DFT results

Within r2SCAN meta-GGA, a Si dangling bond (backed by three Si, a centre of the Pb family) near the interface of SiO2 on Si0.75Ge0.25(110) coherently strained to Si (0.9 Å into the Si0.75Ge0.25 from interface 1, total charge 0, reaction: Si-H → bare Si + H on a nearby anion) (remark: one path at one site in one model; the end is hardly a minimum; the same calculation in HSE06 missed its lab check) is found to have an activation energy of the reverse reaction of 0.00 eV and an energy difference between final and initial states, E_f − Ei of 2.04 eV. Within RPBE//r2SCAN+rVV10, the etch step *TiCl2 + HCl(g) → *TiCl2-Cl + H (on 1 O), where Cl is shared with Ti (HCl splitting its H-Cl bond) on chlorinated (110) face of rutile-phase TiO2 carrying 2.6 terminally bound and 2.6 bridge-bonded chlorine atoms per nm² (at a site where one Ti atom starts bonded to O at 1.83, O at 1.84, O at 1.96, O at 2.01, Cl at 2.47, Cl at 2.50 Å, 1.15 nm² cell) (remark: not checked against measurements; a higher saddle may lie on the way; includes the strain of a crowded layer; other bonds change too; sensitive to the slab's thickness; the product isn't quite the equation's; the saddle covers only a later part of the step; the saddle covers only part of the step) is found to have an Ea,rev of 0.64 eV. The etch step *InF + F2(g) → *InF-F + F (on 1 P), where F is shared with In (F2 splitting its F-F bond; once the site has reacted with 1 F2) on bare InP(110) surface (1.47 nm² cell) was studied in HSE06-D3(BJ)//r2SCAN+rVV10 (remark: not checked against measurements; a barrierless path may exist; a higher saddle may lie on the way; a lower path may exist; the saddle covers only a later part of the step; the saddle covers only part of the step), where its Ea,rev equals 0.05 eV. a near-interface O vacancy in HfO2/SiO2/strained Si0.5Ge0.5(001) (in-plane lattice constant of Si) (0.3 Å into the Si0.5Ge0.5 from interface 1, the upper (001) face of Si0.5Ge0.5 against SiO2, total charge +1, reaction: Si-H-Si → Si-Si + H on a nearby anion) was studied in HISS (remark: one path at one site in one model; the products have a lower arrangement; not checked against measurements), where its activation energy of the reverse reaction equals 1.55 eV and its energy difference between final and initial states, E_f − Ei equals 0.85 eV. The etch step (*N)3Si(NH2) + HCl(g) → (*N)3SiCl + NH3(g) (HCl replacing NH2) on amorphous Si3N4 slab bearing 4.3 NH2 and 4.3 NH per square nanometer of surface (at the Si that starts bonded to N at 1.72, N at 1.75, N at 1.77 and N at 1.77 Å, whose 1.72 Å bond breaks, 1.16 nm² cell) was studied in rev-vdW-DF2//r2SCAN+rVV10 (remark: r2SCAN+rVV10 missed its lab check on barriers; a higher saddle may lie on the way; its edge-sharing tetrahedra may be unusually reactive; one patch of a glass that a learned potential made; one site of one small amorphous model; the saddle covers only a later part of the step; the saddle covers only part of the step; the surface is metastable, as it has a lower form), where its reverse activation barrier with respect to the adsorbed final state equals 1.36 eV. Within RPBE, an As dangling bond (backed by two Ga and one As) near the interface of Al2O3 on As-terminated GaAs(001) (1.6 Å into the GaAs from interface 2, the lower As-terminated (001) face of GaAs against Al2O3, total charge 0, reaction: As-H + H′2 → As-H′ + HH′) (remark: one path at one site in one model; an end point may not be fully relaxed; more than one step, with one saddle converged; the path dips below its end; not checked against measurements) is found to have an activation energy of the reverse reaction of 0.63 eV. The etch step (*O)3SiF + HF(g) + NH3(g) → (*O)2SiF2 + *OH + NH3(g) (HF breaking the Si-O back bond, with NH3 as the proton's relay) on a-SiO2 (1.4 free OH nm⁻²) (at the Si that starts bonded to F at 1.58, O at 1.62, O at 1.64 and O at 1.66 Å, whose 1.66 Å bond breaks, 1.45 nm² cell) was studied in r2SCAN+rVV10 (remark: this method missed its lab check on barriers; a barrierless path may exist; a higher saddle may lie on the way; one patch of a glass that a learned potential made; one site of one small amorphous model; the saddle covers only a later part of the step; the saddle covers only part of the step; the surface is metastable, as it has a lower form), where its reverse activation barrier with respect to the adsorbed final state equals 0.87 eV. Within RPBE//r2SCAN+rVV10, the etch step *InCl + Cl2(g) → *InCl-Cl + Cl (on 1 As), where Cl is shared with In (Cl2 splitting its Cl-Cl bond; once the site has reacted with 1 Cl2) on bare InAs(110) surface (1.57 nm² cell) (remark: not checked against measurements; a barrierless path may exist; a higher saddle may lie on the way; a lower path may exist; the saddle covers only a later part of the step; the saddle covers only part of the step) is found to have an Ea,rev of 0.24 eV. Within r2SCAN meta-GGA, Si DB with Si_2O backbonding near the HfO2/Si(001) interface (0.4 Å into the Si from interface 1, the upper (001) face of Si against HfO2, total charge 0, reaction: Si-H → bare Si + H in a nearby bond) (remark: one path at one site in one model; the products have a lower arrangement; the same calculation in HSE06 missed its lab check) is found to have an activation energy of the reverse reaction of 0.13 eV and an energy difference between final and initial states, E_f − Ei of 2.60 eV. an O vacancy near the interface of orthorhombic HfO2(100) on amorphous SiO2 (0.3 Å into the orthorhombic HfO2 from interface 1, total charge +2, reaction: H in the O vacancy + H on a nearby anion → the vacancy + H2) was studied in HSE06 hybrid DFT (remark: one path at one site in one model; an end point may not be fully relaxed; more than one step, with one saddle converged; the path dips below its end; not checked against measurements), where its activation energy of the reverse reaction equals 0.50 eV. The etch step *Ga + *OH + HF(g) + HF(g) → *Ga-F + HF(g) + H2O(g) (HF turning OH into H2O, with a second HF as the proton's relay) on Ga2O3(010) (β phase) with a hydroxylated surface of 5.8 terminal and 5.8 bridging OH per square nanometre (1.37 nm² cell) was studied in HSE06-D3(BJ)//r2SCAN+rVV10 (remark: not checked against measurements; a higher saddle may lie on the way; the saddle covers only a later part of the step; the saddle covers only part of the step), where its reverse activation barrier with respect to the adsorbed final state equals 0.41 eV. Within rev-vdW-DF2//r2SCAN+rVV10, the reaction SiH2(NHtBu)2 → SiH2(NHtBu)* + NHtBu* (dissociative adsorption) on bare α-Al2O3(0001) (1.37 nm² cell) (remark: r2SCAN+rVV10 missed its lab check on barriers; other bonds change too) is found to have a reverse barrier height of 1.03 eV. a Si dangling bond bonded to two O atoms and one Si atom near the interface between SiO2 and Si(001) in model 2 (0.9 Å into the amorphous SiO2 from interface 1, total charge 0, reaction: Si-F + H2O → Si-OH + HF) was studied in HISS (remark: one path at one site in one model; the products have a lower arrangement; not checked against measurements), where its activation energy of the reverse reaction equals 1.06 eV and its energy difference between final and initial states, E_f − Ei equals 0.41 eV. a Si dangling bond (backed by two Si and one O) near the interface of HfSiO4 on Si(001) (0.7 Å into the Si from interface 1, the upper (001) face of Si against HfSiO4, total charge -1, reaction: Si-H → H in one of that atom's back bonds) was studied in r2SCAN meta-GGA (remark: one path at one site in one model; the end is hardly a minimum; a carrier stays in the bands, so the reacting atoms have another charge; the same calculation in HSE06 missed its lab check), where its activation energy of the reverse reaction equals 0.02 eV and its energy difference between final and initial states, E_f − Ei equals 1.91 eV. Within rev-vdW-DF2//r2SCAN+rVV10, the reaction ZrCl4 → ZrCl3* + Cl* (dissociative adsorption) on bare Si(100)-p(2×2) with asymmetric dimers (1.18 nm² cell) (remark: r2SCAN+rVV10 missed its lab check on barriers; a higher saddle may lie on the way; the saddle covers only a later part of the step; the saddle covers only part of the step) is found to have a reverse barrier height of 0.06 eV. a germanium dangling bond back-bonded to three germanium atoms near the interface of HfO2 with Ge(001) (0.6 Å into the Ge from interface 1, the upper (001) face of Ge against HfO2, total charge 0, reaction: Ge• + HCl → Ge-Cl + H) was studied in LC-ωPBE (remark: one path at one site in one model; the released atom ends up bonded, not free; an end point may not be fully relaxed; more than one step, with one saddle converged; not checked against measurements), where its activation energy of the reverse reaction equals 0.61 eV.